Calculated properties

α-cristobalite SiO2(101) with 4.9 single silanols per nm², band of the Si-O stretch of O bonded to Hf and Si (mixed with the C-C stretch of CH3 bonded to C; one mode per cell) at the reacting site after the step O-H* + Hf(NEt2)4 → O-Hf(NEt2)3* + HNEt2, 1.6 nm² cell; r²SCAN+rVV10 (remark: the product may have lower forms); bond length averaged over the stretching bonds: 1.592 angstrom; longitudinal Cartesian force constant between the bonded atoms: 28.9 eV/Å²; relative contribution of the named vibration to the band: 26 %